Calculated properties

Q: What does ωB97X-D3(BJ) give for the product complex of the gas-phase protolysis MnCp2 + HI → MnCpI + CpH (sextet)?
A: The total Hirshfeld charge of the reactant 1 fragment is 0.26 e and the integrated spin density on the atoms of reactant 1 is 4.87.

Task: estimate the LAK on r²SCAN geometries result for an O atom (bonded to 1 Ga and 2 Zn; 1.61 Å from the defect) at interstitial H (charge +1; as a hydroxyl; nearest metals Ga at 2.4 Å, Zn at 2.4 Å, Zn at 2.5 Å, Ga at 2.6 Å and Zn at 2.7 Å) in amorphous oxide of Ga and Zn in the atomic ratio 1:5 (remark: such values missed their lab check; a learned potential made the glass).
Answer: nuclear quadrupole coupling constant C_Q of ¹⁷O 3.20 MHz

Q: What does DFT-r2SCAN give for an O atom (bonded to 2 In and 2 Zn; to 2 In and 1 Zn without the defect; 3.65 Å from the defect) at an O vacancy with one H 3.7 Å away (charge -1; as H on metal; the missing O was bonded to 4 In; the metals nearest to the vacant site are Ga at 1.7 Å, In at 1.7 Å, In at 1.8 Å, In at 3.2 Å and Zn at 3.6 Å) in a-InGaZnO (In:Ga:Zn = 4:1:1) (remark: such values missed their lab check; a learned potential made the glass; it may ionize in a larger cell; metals trap two of the electrons, and in HSE06 such forms are almost never as stable as charge +1)?
A: The nuclear quadrupole coupling constant C_Q of ¹⁷O is 4.24 MHz and the quadrupolar asymmetry is 0.41.

Task: estimate the r²SCAN on HSE06 geometries result for v_O–Mg_Zr in monoclinic ZrO2 in No. 14 (charge -1, spin 1/2, on the O site with 3 Zr at a mean 2.09 Å, about C1 symmetry).
Answer: total net spin on magnesium atoms 0.05 electrons, total net spin on oxygen atoms 0.29 electrons and total net spin on zirconium atoms 0.66 electrons

Task: estimate the DFT-r2SCAN result for Mg on Hf's site next to S on O's site in monoclinic HfO2 in P21/c (charge +2, at a 3-fold site of O, C1 symmetry).
Answer: average S–O bond length over 2 bonds to the defect S 1.594 angstrom and total magnetic moment (spin contribution) 0 μB

Q: What does DFT-r2SCAN give for an O atom (bonded to 1 In and 3 Ga; 4.00 Å from the defect) at interstitial H (charge -1; as H on metal; nearest metals Zn at 1.6 Å, Zn at 1.8 Å, Zn at 2.9 Å, In at 3.3 Å and Ga at 3.5 Å) in a-InGaZnO (In:Ga:Zn = 1:2:1) (remark: not checked against measurements; a learned potential made the glass; usually not the lowest form at this charge; includes a lasting rearrangement of the glass; without the cell's charged background, about 0.2 eV higher per unit of positive charge; with the core hole its sign may differ)?
A: The initial-state ΔBE(O 1s) vs. the O mean in the defect-free film is 0.35 eV and the change in the atom's initial-state O 1s binding energy on introducing the defect is 0.02 eV.

Task: estimate the r²SCAN on HSE06 geometries result for Ca on Ga's site next to a vacancy of O in beta-Ga2O3 in C2/m (charge +2, spin 1/2, on the Ga site with 4 O at a mean 1.84 Å and the O site with 3 Ga at a mean 1.91 Å, about C1 symmetry, nucleus: Ca with 5 O at 2.10 to 2.71 Å, part of the defect, 2.34 Å from the atom with the most spin).
Answer: eQV_zz/h for ⁴³Ca 3.59 MHz and net spin within the atom's Voronoi cell -0.004 electrons

Task: estimate the r²SCAN+rVV10 result for initially bare InP(110), after adsorbing 1.4 N per nm² (1.47 nm² cell) (remark: a rebuilt layer, which a real surface needn't reach; this coverage is unstable against its neighbours, or a lower structure was missed).
Answer: mean Bader charge (added N bonded to 2 In and 1 P, with at least one of those over 0.6 Å above it) -1.81 e, mean N-In bond length (added N bonded to 2 In and 1 P, with at least one of those over 0.6 Å above it) 2.198 Å and mean N-P bond length (added N bonded to 2 In and 1 P, with at least one of those over 0.6 Å above it) 1.617 Å

Q: What does transition-state theory with Eckart tunneling on r²SCAN-D4//ωB97X-D3(BJ) give for the homogeneous gas-phase silylation step IrCl(CO)3 + SiHCl3 → Ir(SiCl3)(CO)3 + HCl (remark: not checked against measurements)?
A: The log10(k_∞/cm³ molecule⁻¹ s⁻¹) at 100 °C is -21.5, the log10(k_∞/cm³ molecule⁻¹ s⁻¹) at 200 °C is -20.3, the log10(k_∞/cm³ molecule⁻¹ s⁻¹) at 300 °C is -19.5 and the log10(k_∞/cm³ molecule⁻¹ s⁻¹) at 400 °C is -18.9.

Task: estimate the LAK on r²SCAN geometries result for an O atom (bonded to 2 In and 2 Zn at 1.96 to 2.24 Å) in amorphous In-Zn oxide (In:Zn = 1:2) (defect-free, quenched sample 4) (remark: such values missed their lab check; a learned potential made the glass).
Answer: nuclear quadrupole coupling constant C_Q of ¹⁷O -1.59 MHz

Q: What does HISS give for a Ge dangling bond with O_3 back-bonding and an added H, near the GeO2-on-Ge(001) interface (3.6 Å into the amorphous GeO2 from interface 2) (remark: one site in one model; a lower structure may be missing; not checked against measurements)?
A: The binding energy E_b with respect to a free H atom (E_F at the Ge VBM, E_b > 0 if bound) is 3.56 eV and the binding energy referenced to a single H atom in vacuum (n-type limit with E_F at the Ge CBM, positive for exothermic binding) is 3.66 eV.

Task: estimate the DFT (LDA) result for a bilayer of BiTeCl (Cl-Bi-Te from the bottom) on BiTeCl (Te-Bi-Cl from the bottom) in AbC AcB stacking (sites lettered from the bottom, anions in capitals) (remark: not checked against measurements).
Answer: calculated band gap 1.68 eV